| formula | symmetry | case | method | lowest optical phonon at the zone centre (negative if imaginary) [cm⁻¹] |
|---|---|---|---|---|
| tetragonal Ru-Pt compound RuPt | P4/mmm, #123 | -1.6% (001) biaxial strain | WC | 162.2 |